Simulation summary

Ta2Mg4S9 (P-3c1) | HSE06@PBE | calculated smallest direct gap 2.088 eV
SnCdF6 (R-3) | PBE0 | calculated band gap 6.71 eV
ordered Si0.5Ge2.5P4 (Pm) | DFT-PBE (remark: doubtful: it includes the strain energy of another functional's geometry) | formation energy 0.21 eV per atom
CuLuNCl (P3m1) | PET-OMat-S (machine-learned potential) | volume 17.6 Å³ per atom